Ni3GeSe4 [Amm2] by MACE-MPA-0 (machine-learned potential) -> mean atomic volume 19.8 Å³ per atom
Sn5Te7 [P-3m1] by mBEEF -> computed bandgap energy 0.00 eV
PtCuGaAl [F-43m] by HSE06 hybrid DFT -> mean atomic volume 14.0 Å³ per atom
MgCdHg4S6 [Cm], +1.6% uniaxial strain along [100] by HSE06 hybrid DFT -> computed bandgap energy 1.35 eV
Y6P3As2Bi [C2/m] by r2SCAN meta-GGA -> mean atomic volume 24.8 Å³ per atom
Lu2AlNbO7 [Cm], -0.8% biaxial strain in the (001) plane by DFT (PBEsol) (remark: doubtful) -> electron effective mass 2.68 mₑ
SrMnSeO6 [P312], on the lattice of SrMnSO6 by TM -> magnetization M 0.33 μ_B/atom
Rh7Li [Fm-3m] by HSE12s -> N(E) within ~0.2 eV of EF 0.594 states/eV per atom, arithmetic mean of the Voigt and Reuss shear moduli 148.3 GPa, Young's modulus E in the Hill approximation 372.6 GPa, C11 401.8 GPa, C12 181.5 GPa, C44 180.9 GPa